CuGaI4 (Pban) by r²SCAN, averaged at 300 K → average hole effective mass 1.27 mₑ